First-principles data

Task: estimate the DD-RSH-CAM result for an Al substitutional on Sn in CdI2-type SnSe2.
Answer: (+/-) thermodynamic transition level above the valence band edge 0.57 eV and (+/-) thermodynamic transition level below the conduction band edge 0.87 eV